Computed values

Formula, Theory, Remark, Activation energy relative to the separately adsorbed reactants [eV]
Mo(CH₂CHCH₂) + O → Mo(CH₂CCH₂) + OH reaction with all species adsorbed on Mo(111), r2SCAN+rVV10//rev-vdW-DF2, the same calculation in rev-vdW-DF2 missed its lab check, 1.36
CH₃CH + O → CH₂CH + OH reaction with all species adsorbed on Ru(0001), rev-vdW-DF2, this method missed its lab check, 1.37